First-principles data

GGA-PBEsol run on ZnMg5 (No. 123), (110) surface plane, 8.9 Å film finished: surface formation energy = 0.78 J/m^2
GGA-PBEsol run on TaRuSi (P21/m), (010) surface, 7.4 Å film finished: surface formation energy = 3.03 J/m^2
HSE run on CuAg3La4 (No. 123), (110) surface plane, 5.2 Å film finished: calculated bandgap energy = 0.00 eV
sX-LDA run on InSb2Se (P-1), (010) surface, 7.0 Å film finished: calculated bandgap energy = 1.24 eV
rSCAN run on SrAl2S4 (Cccm) (remark: doubtful: it includes the strain energy of another functional's geometry) finished: ΔHf = -1.72 eV per atom
GGA-PBEsol run on LaY4 (R-3m) (remark: without LO-TO splitting) finished: maximum zone-center phonon frequency (no LO-TO splitting) = 134 cm-1
rVV10 run on SnMnSe4 (No. 10), 2D sheet, 1 layer finished: work function = 5.68 eV
GGA-PBEsol run on Nb5Ta4 (No. 139) finished: D(E) averaged from about 0.2 eV below to about 0.2 eV above EF = 1.388 states/eV per atom
r²SCAN run on ordered Si0.5Ge1.5N2O (No. 1), neutral V_O defect (next to 2 Ge), 30-atom cell finished: average nearest-neighbor outward relaxation at the defect site = -0.267 Å, displacement d_max of the most displaced host atom = 0.303 Å
r²SCAN+rVV10 run on Ge2C (No. 141), neutral O_i defect, 30-atom cell finished: D(E) averaged from about 0.4 eV below to about 0.4 eV above EF = 0.095 states/eV per atom
MACE-MPA-0 (machine-learned potential) run on SnGaCu6 (No. 187) finished: average volume per atom = 13.6 Å^3/atom
PET-OMat-S (machine-learned potential) run on Ni3CaSr (No. 156) finished: second-order elastic constant C44 = 5.33 GPa, ν (Hill average) = 0.296
MS2 run on AlZn2CaSi (No. 119) finished: D(E) averaged from about 0.4 eV below to about 0.4 eV above EF = 0.220 states/eV per atom
r²SCAN run on ScRh6Ga5 (Cmmm) finished: average volume per atom = 13.9 Å^3/atom
LDA run on GaZn5Mn2 (No. 55) finished: D(E) averaged from about 0.4 eV below to about 0.4 eV above EF = 0.438 states/eV per atom, near-EF spin polarization = -15.45 %, max. atomic spin moment ms = 2.952 μ_B
PET-MAD-S 1.6 (machine-learned potential) run on CrSc2O6 (No. 121) finished: average volume per atom = 11.6 Å^3/atom
HSE run on Cd4ZnSeTe4 (I-4m2), (100) surface, 6.7 Å film finished: VBM depth below vacuum = 5.73 eV
optB88-vdW run on Cu4AuSc5 (No. 123), (101) surface plane, 12.7 Å film finished: work function = 3.83 eV
PET-MAD-S 1.6 (machine-learned potential) run on Pt5Ge2 (No. 15) (remark: doubtful) finished: Voigt–Reuss–Hill shear modulus = 48.48 GPa, VRH-averaged elastic modulus E = 134.4 GPa, ν (Hill average) = 0.386, isotropic aggregate VP = 3.967 km/s, aggregate shear-wave velocity VS = 1.708 km/s, Debye temperature from elastic wave velocities = 228.0 K
r²SCAN run on Mn2Pt9Sn (P4/mmm) finished: D(E) averaged from about 0.4 eV below to about 0.4 eV above EF = 0.654 states/eV per atom, near-EF spin polarization = 17.96 %, max. atomic spin moment ms = 4.171 μ_B
r²SCAN-L run on InSbS4 (No. 10), 2D sheet, 3 layers finished: electron affinity χ = 5.90 eV
HSE run on BaI2O6 (No. 15), Cs_Ba defect, 1 in 4 finished: calculated widest DOS gap near the Fermi level EF = 4.727 eV, calculated HOMO-LUMO energy gap ΔEHL = 0.000 eV
r²SCAN run on atokite (SnPd3), Au_Sn defect, 25% Au finished: lattice parameter along the a axis = 3.992 Å, ⟨dNN⟩ (dopant site, 12-fold coordination) = 2.836 Å, change in cell volume per atom = -0.698 %
HSE run on WSTe, Mo_W defect (6-fold site) in a sheet, 1 in 12 (remark: doubtful: it includes the strain energy of another functional's geometry) finished: ΔE_sub = -0.40 eV